[r2SCAN+rVV10] H-terminated Si(111) (one H per surface Si atom), etch step (*Si)Ge(OH)3 + HCl(g) → *SiH + GeCl(OH)3(g) (HCl breaking the last Ge-Si back bond), cell area 1.15 nm²: Ge-Cl distance at the transition state (a bond that the reaction forms) = 2.80 Å, Si-H distance at the transition state (a bond that the reaction forms) = 1.76 Å, chlorine–hydrogen separation in the transition state for the bond that breaks = 1.85 angstrom, germanium–silicon separation in the transition state for the bond that breaks = 2.72 angstrom, lower bound on the wavenumber of the unstable (imaginary) mode at the TS = 630 cm-1